First-principles data

cubic FeF<sub>3</sub> in Pm-3m, cubic, 90° magnetic spiral
functional: r2SCAN meta-GGA
magnetic moment per atom: 0.00 Bohr magnetons per atom

RhCo7 in Fm-3m, +1.5% biaxial strain in the (001) plane
functional: r2SCAN meta-GGA
magnetic moment per atom: 1.75 Bohr magnetons per atom

Fe3Ir3Co8 in Cmmm, +1.5% uniaxial strain along [010]
functional: r2SCAN meta-GGA
magnetic moment per atom: 1.85 Bohr magnetons per atom

monoclinic potassium nickel oxide (K<sub>4</sub>NiO<sub>4</sub>) in C2/m, monoclinic, ferromagnetic (010) planes stacked antiferromagnetically
functional: r2SCAN meta-GGA
magnetic moment per atom: 0.00 Bohr magnetons per atom

monoclinic intermetallic Fe<sub>2</sub>Cu<sub>4</sub>Al<sub>5</sub>In<sub>3</sub> in C2, monoclinic
functional: r2SCAN meta-GGA
magnetic moment per atom: 0.26 Bohr magnetons per atom

trigonal tin iron aluminum oxide (Sn<sub>4</sub>FeAl<sub>2</sub>O) in P-3m1, trigonal
functional: GAM
magnetic moment per atom: 0.36 Bohr magnetons per atom

tetragonal intermetallic RuPt<sub>6</sub>Ni in P4/mmm, tetragonal
functional: HSE06 hybrid DFT
magnetic moment per atom: 0.84 Bohr magnetons per atom

L12 FePt3 in Pm-3m
functional: r2SCAN meta-GGA
remark: not the ground state
magnetic moment per atom: 1.25 Bohr magnetons per atom
experiment: FePt3 (disordered fcc, Fm-3m): saturation moment per atom = 1 μB (disordered by cold working, low temperature)

hexagonal Mo1 S2 Te2 Ti1 in P-6m2, hexagonal, in the ZrMoS<sub>2</sub>Te<sub>2</sub> lattice
functional: SOGGA
magnetic moment per atom: 0.03 Bohr magnetons per atom

Cs4CrSiBr12 in R-3m
functional: DFT-LDA
magnetic moment per atom: 0.12 Bohr magnetons per atom

MnAl in Pm-3m, +1.5% uniaxial strain along [111]
functional: HSE06 hybrid DFT
magnetic moment per atom: 1.65 Bohr magnetons per atom

cubic barium magnesium manganese oxide (Ba<sub>2</sub>MgMnO<sub>6</sub>) in Fm-3m, cubic
functional: LAK
magnetic moment per atom: 0.10 Bohr magnetons per atom